Computed values

Crystal, Functional, Nearest-neighbor distance from adsorbate Ru to surface Ru [Å], Minimum bond length from adsorbed-species carbon to surface ruthenium [Å], Minimum bond length from adsorbed-species hydrogen to surface ruthenium [Å], Intra-adsorbate C–H bond length [Å], Longest intra-adsorbate C-C bond length [Å], Longest intra-adsorbate Ru-C bond length [Å]
Ru(0001) with adsorbed Ru(CH2CHCH2)(CH2CHCH), rev-vdW-DF2, 2.35, 2.13, 2.02, 1.14, 1.47, 2.08